When LiGaSTe (space group Cc, no. 9) is calculated with r2SCAN (remark: without LO-TO splitting), the top zone-centre optical mode is 367 cm-1.
We ran r2SCAN on Pd5Ag3 (space group Cmmm) and found that its cell length a is 7.881 angstrom, its unit-cell parameter b is 8.087 angstrom, its cell length c is 3.946 angstrom, its crystal density is 11.30 g/cm3 and its mean NN distance is 2.787 angstrom.
We ran PBEsol on NbWSbP (space group Imm2, no. 44) (keeping the NbWAsP lattice) and found that its theoretical band gap is 0.00 eV.
We ran HSE06 on LaCo₄Al₃ (space group R3̄m, no. 166) and found that its bulk modulus B0 is 122 GPa.
When aluminum vanadate (AlVO₄) (space group P2/c, no. 13) is calculated with SevenNet-l3i5 (machine-learned potential) (remark: without LO-TO splitting), the top zone-centre optical mode is 768 cm-1.
We ran r2SCAN+D3(BJ)-ATM on Ir₂SbAsSe₂ (space group P2₁, no. 4) (uniaxial [001] strain of -0.75%) and found that its theoretical band gap is 1.26 eV.
We ran HSE06 on CaGe2O5 (space group P-1) and found that its theoretical min. direct gap is 4.639 eV.
We ran SCAN+rVV10 on Au₂Al (space group Cmmm, no. 65) and found that its theoretical band gap is 0.00 eV. As measured, Au2Al (phase not stated) has a band gap of 0 eV (metallic, no gap).